Calculated properties

Calculations on those unreacted O-H bonds that were held in place (6 per cell) around the step O-MoCl4* + H2S → O-MoCl3(SH)* + HCl (earlier: MoCl5 binds at O-H and loses Cl as HCl) on (101) surface of α-cristobalite SiO2 with 4.9 Q³ silanols/nm² (simulation cell of 1.6 nm²) with finite-field PBEsol (remark: not checked against measurements; the product may have lower forms; each bond is taken as a local mode) yield a total IR absorption intensity of these bonds' stretches in the step's product state (E-field along the surface normal) of 295 km/mol.